| compound | space group | functional | bulk modulus [GPa] |
|---|---|---|---|
| Li$_{2}$CdGeS$_{2}$Se$_{2}$ | C2 | GGA-PBEsol | 40 |
| In$_{3}$RhGa$_{2}$ | Immm | MACE-MPA-0 (machine-learned potential) | 61 |